First-principles data

Within r2SCAN+U, CrVO4-type FePO₄ is found to have a one-dimensional r.m.s. amplitude of vibration of iron atoms at 298 K of 0.072 Å, a one-dimensional r.m.s. amplitude of vibration of phosphorus atoms at 298 K of 0.060 Å and a one-dimensional r.m.s. amplitude of vibration of oxygen atoms at 298 K of 0.077 Å. spinel ZnGa2O4 [Fd-3m] was studied in r2SCAN, where its one-dimensional r.m.s. amplitude of vibration of zinc atoms at 298 K equals 0.069 Å, its one-dimensional r.m.s. amplitude of vibration of gallium atoms at 298 K equals 0.062 Å and its one-dimensional r.m.s. amplitude of vibration of oxygen atoms at 298 K equals 0.067 Å. Within r2SCAN, Mg4AgZn [I422] is found to have a one-dimensional r.m.s. amplitude of vibration of magnesium atoms at 298 K of 0.126 Å, a one-dimensional r.m.s. amplitude of vibration of silver atoms at 298 K of 0.109 Å and a one-dimensional r.m.s. amplitude of vibration of zinc atoms at 298 K of 0.112 Å. In₂SrP₂ [P6₃/mmc] was studied in r2SCAN+rVV10, where its one-dimensional r.m.s. amplitude of vibration of strontium atoms at 298 K equals 0.094 Å, its one-dimensional r.m.s. amplitude of vibration of indium atoms at 298 K equals 0.095 Å and its one-dimensional r.m.s. amplitude of vibration of phosphorus atoms at 298 K equals 0.088 Å. Within r2SCAN, columbite-type V₂MgO₆ [Pbcn] is found to have a one-dimensional r.m.s. amplitude of vibration of magnesium atoms at 298 K of 0.081 Å, a one-dimensional r.m.s. amplitude of vibration of vanadium atoms at 298 K of 0.064 Å and a one-dimensional r.m.s. amplitude of vibration of oxygen atoms at 298 K of 0.077 Å. In₂ScS₄ [Imma] was studied in r2SCAN, where its one-dimensional r.m.s. amplitude of vibration of scandium atoms at 298 K equals 0.110 Å, its one-dimensional r.m.s. amplitude of vibration of indium atoms at 298 K equals 0.117 Å and its one-dimensional r.m.s. amplitude of vibration of sulfur atoms at 298 K equals 0.114 Å. Within r2SCAN+U, BiCoO₅As [P-1] is found to have a one-dimensional r.m.s. amplitude of vibration of bismuth atoms at 298 K of 0.086 Å, a one-dimensional r.m.s. amplitude of vibration of cobalt atoms at 298 K of 0.088 Å, a one-dimensional r.m.s. amplitude of vibration of arsenic atoms at 298 K of 0.077 Å and a one-dimensional r.m.s. amplitude of vibration of oxygen atoms at 298 K of 0.100 Å. Within r2SCAN+U, Ti₄O₇ [P1] is found to have a one-dimensional r.m.s. amplitude of vibration of titanium atoms at 298 K of 0.066 Å and a one-dimensional r.m.s. amplitude of vibration of oxygen atoms at 298 K of 0.075 Å. Within r2SCAN+rVV10, InCuTeS [I2₁2₁2₁] is found to have a one-dimensional r.m.s. amplitude of vibration of copper atoms at 298 K of 0.136 Å, a one-dimensional r.m.s. amplitude of vibration of indium atoms at 298 K of 0.114 Å, a one-dimensional r.m.s. amplitude of vibration of tellurium atoms at 298 K of 0.107 Å and a one-dimensional r.m.s. amplitude of vibration of sulfur atoms at 298 K of 0.107 Å. Within r2SCAN, ScMgCu₃Se₄ [P-43m] is found to have a one-dimensional r.m.s. amplitude of vibration of copper atoms at 298 K of 0.140 Å, a one-dimensional r.m.s. amplitude of vibration of magnesium atoms at 298 K of 0.110 Å, a one-dimensional r.m.s. amplitude of vibration of scandium atoms at 298 K of 0.089 Å and a one-dimensional r.m.s. amplitude of vibration of selenium atoms at 298 K of 0.107 Å. Within r2SCAN, La₃BO₃N₂ [Pnma] is found to have a one-dimensional r.m.s. amplitude of vibration of lanthanum atoms at 298 K of 0.070 Å, a one-dimensional r.m.s. amplitude of vibration of boron atoms at 298 K of 0.071 Å, a one-dimensional r.m.s. amplitude of vibration of oxygen atoms at 298 K of 0.094 Å and a one-dimensional r.m.s. amplitude of vibration of nitrogen atoms at 298 K of 0.086 Å. tetragonal Ta₅Si₃ was studied in r2SCAN, where its one-dimensional r.m.s. amplitude of vibration of tantalum atoms at 298 K equals 0.052 Å and its one-dimensional r.m.s. amplitude of vibration of silicon atoms at 298 K equals 0.057 Å. Sc₂GeTe₄ [C2/m] was studied in r2SCAN+rVV10, where its one-dimensional r.m.s. amplitude of vibration of scandium atoms at 298 K equals 0.110 Å, its one-dimensional r.m.s. amplitude of vibration of germanium atoms at 298 K equals 0.143 Å and its one-dimensional r.m.s. amplitude of vibration of tellurium atoms at 298 K equals 0.102 Å. Er2Rh3Si [R-3m] was studied in r2SCAN, where its one-dimensional r.m.s. amplitude of vibration of erbium atoms at 298 K equals 0.086 Å, its one-dimensional r.m.s. amplitude of vibration of rhodium atoms at 298 K equals 0.078 Å and its one-dimensional r.m.s. amplitude of vibration of silicon atoms at 298 K equals 0.080 Å. Within r2SCAN, MnZn₂CuSe₄ [I-42m] is found to have a one-dimensional r.m.s. amplitude of vibration of copper atoms at 298 K of 0.128 Å, a one-dimensional r.m.s. amplitude of vibration of zinc atoms at 298 K of 0.122 Å, a one-dimensional r.m.s. amplitude of vibration of manganese atoms at 298 K of 0.117 Å and a one-dimensional r.m.s. amplitude of vibration of selenium atoms at 298 K of 0.109 Å. Within r2SCAN, Ba2InNbO6 [Fm-3m] is found to have a one-dimensional r.m.s. amplitude of vibration of barium atoms at 298 K of 0.082 Å, a one-dimensional r.m.s. amplitude of vibration of indium atoms at 298 K of 0.056 Å, a one-dimensional r.m.s. amplitude of vibration of niobium atoms at 298 K of 0.055 Å and a one-dimensional r.m.s. amplitude of vibration of oxygen atoms at 298 K of 0.094 Å. Within r2SCAN+U+rVV10, VCl₃ [P-1] is found to have a one-dimensional r.m.s. amplitude of vibration of vanadium atoms at 298 K of 0.114 Å and a one-dimensional r.m.s. amplitude of vibration of chlorine atoms at 298 K of 0.132 Å. Within r2SCAN, CuMgYP₂ [P3m1] is found to have a one-dimensional r.m.s. amplitude of vibration of yttrium atoms at 298 K of 0.078 Å, a one-dimensional r.m.s. amplitude of vibration of magnesium atoms at 298 K of 0.093 Å, a one-dimensional r.m.s. amplitude of vibration of copper atoms at 298 K of 0.126 Å and a one-dimensional r.m.s. amplitude of vibration of phosphorus atoms at 298 K of 0.081 Å. Within r2SCAN+rVV10, AlInCu₂Te₄ [I-42m] is found to have a one-dimensional r.m.s. amplitude of vibration of copper atoms at 298 K of 0.132 Å, a one-dimensional r.m.s. amplitude of vibration of indium atoms at 298 K of 0.116 Å, a one-dimensional r.m.s. amplitude of vibration of aluminum atoms at 298 K of 0.108 Å and a one-dimensional r.m.s. amplitude of vibration of tellurium atoms at 298 K of 0.106 Å. Within r2SCAN+U, InCoF₆ [P-1] is found to have a one-dimensional r.m.s. amplitude of vibration of cobalt atoms at 298 K of 0.093 Å, a one-dimensional r.m.s. amplitude of vibration of indium atoms at 298 K of 0.097 Å and a one-dimensional r.m.s. amplitude of vibration of fluorine atoms at 298 K of 0.127 Å. Ba2Sr(BO3)2 [R-3m] was studied in r2SCAN, where its one-dimensional r.m.s. amplitude of vibration of barium atoms at 298 K equals 0.098 Å, its one-dimensional r.m.s. amplitude of vibration of strontium atoms at 298 K equals 0.084 Å, its one-dimensional r.m.s. amplitude of vibration of boron atoms at 298 K equals 0.088 Å and its one-dimensional r.m.s. amplitude of vibration of oxygen atoms at 298 K equals 0.112 Å. Within r2SCAN+rVV10, TiO(IO3)2 [Cmc21] is found to have a one-dimensional r.m.s. amplitude of vibration of titanium atoms at 298 K of 0.076 Å, a one-dimensional r.m.s. amplitude of vibration of iodine atoms at 298 K of 0.089 Å and a one-dimensional r.m.s. amplitude of vibration of oxygen atoms at 298 K of 0.113 Å. Lu₂O₃ [R-3c] was studied in r2SCAN, where its one-dimensional r.m.s. amplitude of vibration of lutetium atoms at 298 K equals 0.063 Å and its one-dimensional r.m.s. amplitude of vibration of oxygen atoms at 298 K equals 0.075 Å. L10 CuNi was studied in r2SCAN, where its one-dimensional r.m.s. amplitude of vibration of nickel atoms at 298 K equals 0.073 Å and its one-dimensional r.m.s. amplitude of vibration of copper atoms at 298 K equals 0.071 Å.